wurtzite SiGe [P63mc], -3.6% uniaxial strain along [0001] / MACE-MPA-0 (machine-learned potential) / strain energy per atom: 14.41 meV atom⁻¹ / uniaxial tensile stress (negative in compression): -5.833 GPa
YTaBr7Cl [P1], +1.2% biaxial strain in the (100) plane / optB88-vdW / calculated bandgap: 1.4 eV